DFT results

With r²SCAN, we obtain for Ba3Ag(PF6)8 [Fmm2] a ρ_calc of 3.14 g/cm³, a decomposition energy ΔE_d (compound minus competing phases) of 22 meV per atom and a cohesion energy of 4.26 eV atom⁻¹.